First-principles data

- a-InGaZnO₄ (low density, 5.53 g/cc), O atom (bonded to 1 In, 1 Ga and 2 Zn; 3.39 Å from the defect) at an O vacancy (charge 0; the missing O was bonded to 2 In and 1 Ga; nearest metals In at 1.5 Å, In at 2.0 Å, Ga at 2.9 Å, Ga at 3.2 Å and In at 3.2 Å): HSE06 on r2SCAN geometries (remark: such values missed their lab check; a learned potential made the glass) ¹⁷O quadrupolar coupling constant C_Q 2.88 MHz